First-principles data

MS2 run on HfRu2Sb in P4/mmm finished: calculated energy gap = 0.00 eV
DFT-r2SCAN run on rubidium cesium zinc oxide (RbCsZnO₂) in I4mm finished: ΔHf = -1.39 eV/atom
DFT (LDA) run on magnesium zinc oxide (MgZnO₂) in P4/mmm, uniaxially strained by -3% along [110] finished: V/N = 9.1 Å³ per atom
DFT-HSE06 run on TaCu₅ intermetallic in P4/mmm finished: density of states N(E) averaged over approximately EF ± 0.2 eV = 0.444 states/eV per atom